Simulation summary

Q: What does PET-OMAD-S (machine-learned potential) give for HgGaS2 (space group I4/mcm)?
A: The formation energy is -0.41 eV/atom.

Q: What does PET-OMat-S (machine-learned potential) give for Cs2KRbCa4Sb4 (space group I4mm)?
A: The K0 is 17 GPa.

Q: What does PBEsol give for BaSrLa2Ag8 (space group Immm)?
A: The volume is 25.5 Å^3/atom.

Task: estimate the r²SCAN result for AlBP2 (space group P3m1) (uniaxial strain ε = -1% along [11-20]).
Answer: volume 15.8 Å^3/atom

Q: What does r²SCAN give for V2Al3 (space group C2/m)?
A: The N(E) within ~0.2 eV of EF is 0.342 states/eV per atom, the direction-averaged Drude plasma frequency is 3.634 eV and the ρ0λ averaged over transport directions is 18.51 10⁻¹⁶ Ω m².

Task: estimate the r²SCAN result for MoIr2Zn (space group P4/mmm).
Answer: formation energy -0.32 eV/atom

Task: estimate the r²SCAN result for Hf2Au3Ag (space group P4mm).
Answer: volume 18.4 Å^3/atom

Task: estimate the MACE-MPA-0 (machine-learned potential) result for SiCN2 (space group Pmn2_1) (biaxial ε∥ = +2%, (001) plane).
Answer: volume 9.7 Å^3/atom